DFT results

1. Ga6AlBAs8 [Pm], neutral H interstitial, 32-atom cell: PBEsol (remark: doubtful) net spin moment of the cell 0.333 μB, largest spin moment on one atom 0.067 μB
2. rhombohedral RbAlC2O6 [R-3, rhombohedral], cobalt atom occupying an aluminum lattice site, 1 out of 4: r2SCAN+rVV10 net spin moment of the cell 4 μB, largest spin moment on one atom 3.066 μB
3. cubic elemental silver [Fm-3m, cubic], substitutional ruthenium dopant, 1 out of 27: MACE-MPA-0 (machine-learned potential) substitution energy 1.99 eV
4. TaWS4 [Pmmn], sheet, 1 layer: HSE06+D3(BJ) (remark: doubtful: it includes the strain energy of another functional's geometry) formation energy -0.97 eV per atom
5. D022 titanium trialuminide, indium atom occupying a titanium lattice site, 1 out of 16: HSE06 substitution energy 3.08 eV
6. FeNiSe4 [C2/m]: r2SCAN+rVV10 net magnetic moment 0.26 μB per atom
7. hexagonal Ti2Mn3Si [P6_3/mmc, hexagonal], neutral manganese monovacancy, 36-atom cell, chemical potentials of the pure elements: r²SCAN formation energy 2.10 eV
8. orthorhombic TaW3S4Se4 [Pmm2, orthorhombic], neutral selenium monovacancy (next to 3 W), 24-atom cell, chemical potentials of the pure elements: LDA (remark: doubtful: it includes the strain energy of another functional's geometry) formation energy 3.58 eV
9. orthorhombic InGaPAs [Pmm2, orthorhombic]: HISS calculated band gap 1.49 eV
10. GeBi4STe6 [P-3m1], Br substituting for Te (site 3 of 3), 1 in 18: HSE06 calculated widest gap near the Fermi level 0.747 eV, calculated gap between filled and empty levels 0.000 eV
11. orthorhombic Mg3YLu2Ir2Au [Amm2, orthorhombic]: r²SCAN formation energy -0.75 eV per atom
12. Cu2HgSiSe2Te2 [Fmm2]: PET-MAD-S 1.6 (machine-learned potential) bulk modulus 57 GPa
13. hexagonal indium(I) selenide [P6_3/mmc, hexagonal], lead atom occupying an indium lattice site, 1 out of 16: TM (remark: doubtful: it includes the strain energy of another functional's geometry) substitution energy -0.01 eV
14. tetragonal Ti2CoAl2 [I4mm, tetragonal], neutral aluminum monovacancy (12-fold site), 25-atom cell, chemical potentials of the pure elements: r²SCAN formation energy 3.08 eV
15. MnSnS4, neutral manganese monovacancy in a sheet, 36 atoms per supercell: PBEsol work function 6.32 eV
16. Rh2O3(II)-type iron(III) oxide, manganese atom occupying an iron lattice site, 1 out of 16: PBEsol (remark: doubtful: the cell isn't fully relaxed) density of states within about 0.4 eV of the Fermi level 0.764 states/eV per atom, spin polarisation near the Fermi level -79.93 %, net spin moment of the cell 17 μB, largest spin moment on one atom 2.200 μB
17. monoclinic W3Se2S3Te [Cm, monoclinic]: PET-OMat-S+D3(BJ) (machine-learned potential) shear modulus (Hill average) 31.86 GPa, Young's modulus (Hill average) 79.16 GPa, highest zone-centre vibration of the computed cell 409.9 cm⁻¹, energy of mixing from W3Se5Te and W3S5Te in the Cm structure -6.120 meV/atom, Poisson's ratio (Hill average) 0.242
18. hexagonal Ti3C2Si [P6_3/mmc, hexagonal], tin atom occupying a silicon lattice site, 1 out of 8: r²SCAN lattice constant a 3.076 Å, lattice constant c 17.82 Å, mean distance from the doped site to its 6 nearest neighbours 2.798 Å, change in volume per atom 1.342 %
19. monoclinic Co2Pd4Ni5 [C2/m, monoclinic]: r²SCAN calculated band gap 0.00 eV
20. Pt2Si3 [P63/mmc]: r²SCAN density of states within about 0.4 eV of the Fermi level 0.248 states/eV per atom
21. hexagonal CoNi7 [P-6m2, hexagonal]: r²SCAN density of states within about 0.4 eV of the Fermi level 1.341 states/eV per atom, spin polarisation near the Fermi level -78.91 %, largest spin moment on one atom 2.054 μB
22. orthorhombic CrCo7Rh [Imm2, orthorhombic]: r²SCAN (remark: doubtful) mean distance from Co to its 12 nearest neighbours 2.528 Å
23. Ag2GeTe3 [Cmc21], (010) surface, 7.6 Å film: PBEsol+D3(BJ) (remark: doubtful: it includes the strain energy of another functional's geometry) surface energy 0.42 J/m²
24. orthorhombic ordered Si0.5Sn0.5 [Pnnm, orthorhombic]: PBEsol volume 26.7 Å³ per atom